Calculated properties

According to r2SCAN on r2SCAN+rVV10 geometries, a surface O atom (bonded to 2 Hf, and to Hf of the adsorbate; 2.0 Å below the adsorbate-free surface's top heavy atom) beside the adsorbed product of the step O-H* + O-HfCl3* → (O)2HfCl2* + HCl (earlier: HfCl4 binds at O-H and loses Cl as HCl) on non-crystalline HfO₂ carrying 6.7 OH per nm² of surface (adsorption density 0.84 nm⁻²) (remark: one small patch, and a learned potential made the glass; the product may have lower forms) has a ground-state Bader charge of O of -1.29 e and a final-state Bader charge of O, including the core-hole charge of -0.78 e.

According to r²SCAN, Si on Al's site next to Y on Al's site in alpha-Al2O3 (R-3c) (charge +1, atom: O with 1 Si at 1.86 Å, 2 Al at 1.86 to 1.93 Å and 1 Y at 2.34 Å, 1.9 Å from the defect) has a ground-state Bader charge of O of -1.62 e and a shift in the QTAIM atomic charge of O from its value in the defect-free crystal of 0.05 e.

At the r2SCAN on r2SCAN+rVV10 geometries level, an O atom (in a molecule with no bond to the surface; bonded to H and P; donating an H bond to O; one of 2 alike) of intact adsorbed BuPO3H2 on α-cristobalite SiO₂(101) surface with 2.4 OSi(CH3)3 and 2.4 OH groups per nm² (adsorption density 0.61 nm⁻²) (remark: one of several forms of this termination) shows a ground-state Bader charge of O of -1.49 e, a final-state Bader charge of O, including the core-hole charge of -0.87 e, a screening electrons gained by the adsorbate with the core hole (Bader count, which overstates charge transfer) of 0.12 and a highest minus lowest initial-state O 1s core-level shift (CLS) among like atoms of 0.07 eV.

At the r2SCAN on r2SCAN+rVV10 geometries level, a surface O atom (bonded to 3 Zr, and to Cl of the adsorbate; 0.5 Å below the adsorbate-free surface's top heavy atom) beside intact adsorbed ClF3 on clean (1̄11)-oriented monoclinic ZrO₂ surface (adsorption density 0.75 nm⁻²) (remark: at best metastable, as a reacted form is lower) shows a ground-state Bader charge of O of -1.12 e and a final-state Bader charge of O, including the core-hole charge of -0.74 e.

At the r²SCAN level, Al on La's site next to interstitial O in hexagonal La2O3 (P-3m1) (charge -2) shows an O Bader charge (mean of 2 atoms, 3.5 Å from defect centre) of -1.53 e, an O Bader charge (mean of 2 atoms, 3.7 Å from defect centre) of -1.41 e, an O Bader charge (mean of 2 atoms, 4.2 Å from defect centre) of -1.36 e, a La Bader charge (mean of 2 atoms, 4.4 Å from defect centre) of 2.08 e, a La Bader charge (mean of 2 atoms, 4.5 Å from defect centre) of 2.07 e and a Q_La (Bader, single atom at r = 4.7 Å from the defect centre) of 2.08 e.